crystal	case	method	remark	log₁₀ of the uptake selectivity ratio, TiN(100) over Al2O3, at 150 °C
clean TiN(100) vs. a-Al2O3 with 7.2 OH/nm²	initial uptake of bis(cyclopentadienyl)dihydridomolybdenum after the inhibitor acetic acid (100 Pa; a full layer wherever it stays), precursor pressure at the surface 10 Pa	transition-state theory on rev-vdW-DF2//r2SCAN+rVV10 (no better than guessing on published processes)	this method missed its lab check on sticking probabilities; first steps on ideal surfaces, not a film's selectivity; one patch of a glass that a learned potential made; the slab has a lower form; this approach missed its lab check on selectivity; uptake on Al2O3 is rough; uptake on TiN(100) is rough	-0.4